Q: What does r2SCAN give for SnSi₁₃ (space group No. 146)?
A: The average electron effective mass is 0.26 m₀.

Q: What does r²SCAN+rVV10 give for HfPtS₄ (space group No. 10)?
A: The average electron effective mass is 0.43 m₀.

Task: estimate the MS2 result for ordered Sc₀.₂₅In₀.₅Al₀.₂₅N (space group No. 99) (+2.4% uniaxial deformation along [110]).
Answer: average electron effective mass 0.13 m₀

Task: estimate the revPBE result for Cs₂SnClI₅ (space group No. 107).
Answer: average electron effective mass 0.50 m₀

Task: estimate the PBEsol result for sodium plumbite (Na₂PbO₂) (space group No. 19).
Answer: average electron effective mass 0.98 m₀

Q: What does PBEsol give for spinel magnesium indium sulfide?
A: The average electron effective mass is 0.38 m₀.

Q: What does vdW-DF2 give for SrPbZr2O6 (space group I-42m) (remark: doubtful)?
A: The average electron effective mass is 0.53 m₀.

Task: estimate the PBEsol result for ScAl₄BN₆ (space group No. 156).
Answer: average electron effective mass 0.75 m₀

Task: estimate the LDA result for ordered Mg₀.₅Cd₀.₅Te (space group No. 156) (+3% shear, axes [1-100] and [0001]).
Answer: average electron effective mass 0.10 m₀

Q: What does r2SCAN give for ZrTi3O8 (space group C222) (+1.6% biaxial strain in the (010) plane)?
A: The average electron effective mass is 0.70 m₀.

Q: What does GLLB-SC give for ordered Ga₀.₅AlIn₀.₅O₃ (space group No. 146) (+1.5% shear, axes [1-100] and [0001]) (remark: doubtful: the differences between the cells may be largely numerical noise or rounding)?
A: The average electron effective mass is 0.35 m₀.

Task: estimate the PBEsol result for ordered Sc₀.₄In₀.₄Al₀.₂N (space group No. 160).
Answer: average electron effective mass 0.59 m₀

Task: estimate the PBE+D3(BJ) result for GaAl₂As₃ (space group No. 9) (remark: doubtful).
Answer: average electron effective mass 0.09 m₀

Task: estimate the TASK result for ferroelectric lithium tantalate (remark: doubtful).
Answer: average electron effective mass 1.02 m₀

Task: estimate the LDA result for sodium lanthanum titanate (NaLaTi₂O₆) (space group No. 121).
Answer: average electron effective mass 0.70 m₀

Task: estimate the PBE result for defect chalcopyrite zinc thiogallate (space group No. 82) (-2% isotropic strain within the (001) plane).
Answer: average electron effective mass 0.22 m₀

Q: What does GLLB-SC give for BaSr₂MgGe₂O₈ (space group No. 164)?
A: The average electron effective mass is 0.46 m₀.

Q: What does PBE+D3(BJ) give for ordered MoS₁.₇₅Se₀.₂₅ (space group No. 156) (-0.5% isotropic strain within the (0001) plane)?
A: The average electron effective mass is 0.62 m₀.

Q: What does PBEsol give for In2GaAlN4 (space group P3m1) (+0.5% biaxial strain in the (0001) plane)?
A: The average electron effective mass is 0.09 m₀.

Q: What does LAK give for double perovskite Rb₂AgSbBr₆ (at the lattice parameters of K₂AgSbBr₆)?
A: The average electron effective mass is 0.29 m₀.

Q: What does r2SCAN give for GeYSb3Te7 (space group P3m1)?
A: The average electron effective mass is 0.48 m₀.

Q: What does PBE give for SrPbSn₂O₆ (space group No. 121)?
A: The average electron effective mass is 0.44 m₀.

Task: estimate the PBE result for HfSiC₂ (space group No. 186).
Answer: average electron effective mass 0.53 m₀

Q: What does AM05 give for cubic Rb₂KInF₆?
A: The average electron effective mass is 0.57 m₀.

Task: estimate the PBEsol result for Li₂GeMoO₆ (space group No. 148) (at 4 gigapascals) (remark: doubtful).
Answer: average electron effective mass 1.49 m₀

Task: estimate the PBEsol result for Li₂PbGeS₄ (space group No. 82) (at the lattice parameters of Li₂PbGeSe₄).
Answer: average electron effective mass 1.13 m₀

Task: estimate the PBE result for Pb₃CdS₄ (space group No. 47) (biaxially strained by +2% in the (001) plane, cell otherwise fixed) (remark: doubtful: the gap is so narrow that the bands may be inverted).
Answer: average electron effective mass 0.24 m₀

Task: estimate the PBEsol result for ordered Sn₀.₂₅Si₀.₇₅O₂ (space group No. 65) (at the lattice parameters of GeSi₃O₈).
Answer: average electron effective mass 0.43 m₀

Q: What does LDA give for Ba₂SbTaO₆ (space group No. 225)?
A: The average electron effective mass is 0.74 m₀.

Q: What does r²SCAN+rVV10 give for WMo₂O₆ (space group No. 156)?
A: The average electron effective mass is 0.64 m₀.

Task: estimate the PBE result for a nanosheet of aluminum nitride (AlN).
Answer: average electron effective mass 0.50 m₀

Q: What does r2SCAN give for Y₄As₂Te₃ (space group No. 215) (remark: doubtful: the gap is so narrow that the bands may be inverted)?
A: The average electron effective mass is 0.24 m₀.